Calculated properties

According to GGA-PBEsol, GeZrO₃ (space group Pm3̄m, cubic) has a G_Hill of 70.17 GPa, an E_VRH of 185.2 GPa, a C11 of 342.5 GPa, a C12 of 85.45 GPa and a C44 of 45.65 GPa.
According to GGA-PBE, ordered Mg₀.₅Zn₀.₅O (space group Cm, monoclinic) has a G_Hill of 44.26 GPa, an E_VRH of 118.5 GPa, a Poisson's ratio νH in the Hill approximation of 0.339, an aggregate compressional wave velocity VP of 6.639 km/s and a polycrystalline shear wave velocity of 3.279 km/s.